Calculated properties

Calculations on a neutral vacancy on the selenium sublattice (V_Se) in YSeF (P4/nmm, No. 129) (cell size N_atoms = 24) with r²SCAN yield a displacement d_max of the most displaced host atom of 0.056 Å.
With HSE12s, we obtain for a (101̄0)-oriented surface of LaRu₂NiGa₄ (R3̄m, No. 166) (film 3.6 angstroms in thickness) a calculated energy band gap of 0.0 eV.
Calculations on Ag₂HgSnS₃Te (Cm, No. 8) with HSE06 yield a unit cell dimension a of 8.501 Å, a lattice parameter b of 8.254 Å and a lattice parameter c of 7.420 Å.
Calculations on ordered AgGaTe₁.₅Se₀.₅ (Fmm2, No. 42) with PET-MAD-S 1.6 (machine-learned potential) yield an aggregate shear-wave velocity VS of 1.714 km s⁻¹ and a Debye temperature from elastic constants of 186.0 K.
Calculations on a (112̄0)-oriented surface of Mg₄RhAu₂Ag (R3̄m, No. 166) (film 9.1 angstroms in thickness) with HSE06 (remark: doubtful: it includes the strain energy of another functional's geometry) yield a surface formation energy of 1.0 J m-2.
Calculations on Ag₈As (I4/mmm, No. 139) with MACE-MPA-0 (machine-learned potential) yield a cell volume per atom of 18 Å³ per atom.
With r²SCAN, we obtain for a (001)-oriented surface of MoSn₂O₆ (P4₂/mnm, No. 136) (film 9.7 angstroms in thickness) an electron affinity (EA) of 4.4 eV.
With r²SCAN, we obtain for a neutral vacancy on the lanthanum sublattice (V_La) (16-fold site) in La₅Ru₃Ga₂ (I2₁3, No. 199) (40-atom cell, chemical potentials of the pure elements) (remark: doubtful) a defect formation energy of 2.8 eV.